B2GP-PLYP-D3(BJ)//ωB97X-D3(BJ) predicts that the gas-phase dissociative ionization e⁻ + PCl4 → PCl3⁺ + Cl + 2 e⁻ (remark: not checked against measurements) has a thermochemical reaction threshold ΔE(0 K) of 10.60 eV.
B2GP-PLYP-D3(BJ)//ωB97X-D3(BJ) predicts that the gas-phase dissociative electron attachment e⁻ + BCl(NMe3) → B(NMe3) + Cl⁻ (remark: not checked against measurements) has a thermochemical reaction threshold ΔE(0 K) of 1.27 eV.
r²SCAN-D4//ωB97X-D3(BJ) gives the gas-phase dissociative electron attachment e⁻ + In(MeCp)Me → In(MeCp)⁻ + CH3 (remark: not checked against measurements) a thermochemical reaction threshold ΔE(0 K) of 0.32 eV.
CCSD(T)//ωB97X-D3(BJ) gives the gas-phase ion-pair dissociation e⁻ + ZrH2Cl2 → ZrH2Cl⁺ + Cl⁻ + e⁻ (remark: not checked against measurements) a thermochemical reaction threshold ΔE(0 K) of 9.19 eV.
B2GP-PLYP-D3(BJ)//ωB97X-D3(BJ) predicts that the SbO2 + Br⁺ + 2e⁻ channel in the electron ionization of gas-phase SbO2Br (remark: not checked against measurements) has a thermochemical reaction threshold ΔE(0 K) of 13.81 eV.
ωB97M-V//ωB97X-D3(BJ) gives the ionizing electron–BH2(NCO) collision producing BH2 + NCO⁺ + 2e in the gas phase (remark: not checked against measurements) a thermochemical reaction threshold ΔE(0 K) of 17.61 eV.
ωB97M-V//ωB97X-D3(BJ) predicts that the IrF3 + Cl⁺ + 2e⁻ channel in the electron ionization of gas-phase IrF3Cl (remark: not checked against measurements) has a thermochemical reaction threshold ΔE(0 K) of 15.76 eV.
B2GP-PLYP-D3(BJ)//ωB97X-D3(BJ) gives the gas-phase ion-pair formation e⁻ + WF5(NHtBu) → WF4(NHtBu)⁺ + F⁻ + e⁻ (remark: not checked against measurements) a thermochemical reaction threshold ΔE(0 K) of 8.80 eV.
CCSD(T)//ωB97X-D3(BJ) gives the gas-phase dissociative electron attachment e⁻ + TeCl(NEtMe) → TeCl⁻ + NEtMe (remark: not checked against measurements) a thermochemical reaction threshold ΔE(0 K) of -0.30 eV.
B2GP-PLYP-D3(BJ)//ωB97X-D3(BJ) gives the gas-phase dissociative electron attachment e⁻ + ScMe3 → ScMe2⁻ + CH3 (remark: not checked against measurements) a thermochemical reaction threshold ΔE(0 K) of 2.09 eV.
B2GP-PLYP-D3(BJ)//ωB97X-D3(BJ) gives the BClI⁺ + I + 2e⁻ channel in electron ionization of gaseous BClI2 (remark: not checked against measurements) a thermochemical reaction threshold ΔE(0 K) of 10.32 eV.
r²SCAN-D4//ωB97X-D3(BJ) predicts that the gas-phase dissociative electron attachment e⁻ + VI2 → VI⁻ + I (remark: not checked against measurements; a ground state's spin is unsure) has a thermochemical reaction threshold ΔE(0 K) of 2.34 eV.
CCSD(T)//ωB97X-D3(BJ) predicts that the gas-phase ion-pair formation e⁻ + SnH2(NH3) → SnH2⁻ + NH3⁺ + e⁻ (remark: not checked against measurements) has a thermochemical reaction threshold ΔE(0 K) of 9.75 eV.
CCSD(T)//ωB97X-D3(BJ) predicts that the gas-phase ion-pair dissociation e⁻ + TaOCl → TaO⁺ + Cl⁻ + e⁻ (remark: not checked against measurements; a ground state's spin is unsure; lacks the spin-orbit correction) has a thermochemical reaction threshold ΔE(0 K) of 8.78 eV.
PBE0-D3(BJ)//ωB97X-D3(BJ) gives the gas-phase dissociative electron attachment e⁻ + GeHEt3 → GeHEt2 + C2H5⁻ (remark: not checked against measurements) a thermochemical reaction threshold ΔE(0 K) of 3.50 eV.
PBE0-D3(BJ)//ωB97X-D3(BJ) predicts that dissociative electron capture by BCl2(NSi2H6) in the gas phase giving BCl2 + NSi2H6⁻ (remark: not checked against measurements) has a thermochemical reaction threshold ΔE(0 K) of 2.80 eV.
CCSD(T)//ωB97X-D3(BJ) predicts that the gas-phase ion-pair formation e⁻ + IrO2F2 → IrOF2⁺ + O⁻ + e⁻ (remark: not checked against measurements; some of this molecule's thresholds have a large triples correction) has a thermochemical reaction threshold ΔE(0 K) of 12.16 eV.
ωB97M-V//ωB97X-D3(BJ) gives the gas-phase dissociative ionization e⁻ + WO2(OEt)2 → WO(OEt)2 + O⁺ + 2 e⁻ (remark: not checked against measurements) a thermochemical reaction threshold ΔE(0 K) of 20.53 eV.
ωB97M-V//ωB97X-D3(BJ) predicts that the gas-phase dissociative ionization e⁻ + GeMe(vinyl) → GeMe⁺ + C2H3 + 2 e⁻ (remark: not checked against measurements) has a thermochemical reaction threshold ΔE(0 K) of 10.08 eV.
B2GP-PLYP-D3(BJ)//ωB97X-D3(BJ) gives the gas-phase dissociative electron attachment e⁻ + Zr(NEtMe) → Zr⁻ + NEtMe (remark: not checked against measurements; a ground state's spin is unsure; an atom's spin-orbit lowering may be too small) a thermochemical reaction threshold ΔE(0 K) of 3.31 eV.
B2GP-PLYP-D3(BJ)//ωB97X-D3(BJ) gives dissociative ionization of gaseous Zn(O2CH)2 by electron impact to give Zn(O2CH), rearranged O2CH⁺ and 2 outgoing electrons (remark: not checked against measurements) a thermochemical reaction threshold ΔE(0 K) of 11.97 eV.
CCSD(T)//ωB97X-D3(BJ) predicts that the gas-phase dissociative ionization e⁻ + SnMeCl2 → SnMeCl + Cl⁺ + 2 e⁻ (remark: not checked against measurements) has a thermochemical reaction threshold ΔE(0 K) of 15.34 eV.
r²SCAN-D4//ωB97X-D3(BJ) gives the gas-phase dissociative electron attachment e⁻ + SeCl(NEtMe) → Se(NEtMe) + Cl⁻ (remark: not checked against measurements) a thermochemical reaction threshold ΔE(0 K) of -0.99 eV.
r²SCAN-D4//ωB97X-D3(BJ) predicts that the gas-phase dissociative electron attachment e⁻ + SnMe2(NMe2) → SnMe2⁻ + NMe2 (remark: not checked against measurements) has a thermochemical reaction threshold ΔE(0 K) of 0.69 eV.